First-principles data

Au3Co (space group Pm-3m, No. 221)
functional: r2SCAN+rVV10
remark: not the ground state; doubtful
electron spin polarization in an energy window around EF: -19.85 %

NiPt2Rh3Fe2 (space group Pmm2, No. 25)
functional: LDA
electron spin polarization in an energy window around EF: 1.77 %
maximum site-projected spin moment: 2.626 μB

Au2Pd2AgNi (space group P3m1, No. 156)
functional: r2SCAN
remark: doubtful
electron spin polarization in an energy window around EF: -58.07 %

Zn6Fe (space group Fm-3m, No. 225), spins ferromagnetic
functional: MS-B86bl
remark: doubtful
electron spin polarization in an energy window around EF: 15.22 %

In5MnYb (space group P4/mmm, No. 123)
functional: r2SCAN
remark: doubtful
electron spin polarization in an energy window around EF: -18.23 %

VKCs2Br6 (space group Fm-3m, No. 225)
functional: MS2
electron spin polarization in an energy window around EF: 100 %
maximum site-projected spin moment: 1.930 μB

PdPtNi6 (space group P-6m2), spins alternating (0001) planes
functional: PBEsol
electron spin polarization in an energy window around EF: -2.85 %
maximum site-projected spin moment: 0.239 μB
ΔE relative to the ferromagnetic (FM) start: 51.92 meV per Ni atom

InPd6Gd2 (space group P-3m1, No. 164)
functional: HSE06
electron spin polarization in an energy window around EF: 4.59 %
maximum site-projected spin moment: 7.098 μB

BaFe2SnO6 (space group P4/mmm)
functional: r2SCAN
electron spin polarization in an energy window around EF: 36.02 %
maximum site-projected spin moment: 3.411 μB

Co2Ga2Se5 (space group P-3m1)
functional: r2SCAN+rVV10
electron spin polarization in an energy window around EF: 97.87 %
maximum site-projected spin moment: 1.178 μB

AuMn2CrN (space group P4/mmm, No. 123)
functional: PBEsol
electron spin polarization in an energy window around EF: 16.61 %
maximum site-projected spin moment: 3.041 μB

Cr2Ti2HfN5 (space group R-3m, No. 166)
functional: PBEsol
remark: not the ground state; doubtful
electron spin polarization in an energy window around EF: -7.77 %

YRu3AlSb (space group P-6m2)
functional: HSE06
electron spin polarization in an energy window around EF: -15.50 %
maximum site-projected spin moment: 0.499 μB

TaMo2VTe8 (space group P3m1, No. 156)
functional: r2SCAN
electron spin polarization in an energy window around EF: 13.46 %
maximum site-projected spin moment: 1.250 μB

Zn2CoY3 (space group P4/mmm, No. 123), at 2 GPa
functional: WC
electron spin polarization in an energy window around EF: -10.63 %
maximum site-projected spin moment: 0.726 μB

Rb2MoWCl12 (space group R-3m), +4.5% biaxial strain in the (0001) plane
functional: r2SCAN
electron spin polarization in an energy window around EF: 89.39 %
maximum site-projected spin moment: 1.213 μB

Cr5Ir (space group P4/mmm), +3% biaxial strain in the (001) plane
functional: AM05
remark: doubtful: the smearing may have much effect on the result
electron spin polarization in an energy window around EF: 9.65 %
maximum site-projected spin moment: 0.748 μB

NbCo6Ti5 (space group Cmmm)
functional: r2SCAN
electron spin polarization in an energy window around EF: 66.94 %
maximum site-projected spin moment: 1.456 μB

AuCu3-type Sn3Gd
functional: r2SCAN
remark: not the ground state; doubtful
electron spin polarization in an energy window around EF: -6.18 %

Sn3Co8Mn4Si (space group R-3m, No. 166)
functional: PBEsol
remark: doubtful: the average over energy may be far from the value at the Fermi level itself, and can even change the other way
electron spin polarization in an energy window around EF: 53.12 %